Simulation summary

Hg2Ba (Imma) | hybrid DFT (HSE06) | density of states within about 0.4 eV of the Fermi energy 0.560 states/eV per atom
Al3Cu6NbTi2 (P4/mmm), -1.5% (001) biaxial strain | DFT (PBEsol) | density of states within about 0.4 eV of the Fermi energy 0.626 states/eV per atom | electron spin polarization in an energy window around E_F -0.20 % | highest spin moment of any atom 0.370 μ_B | strain energy per atom 2.990 meV/atom | average of the two in-plane principal stresses (tension taken as positive) -2.328 GPa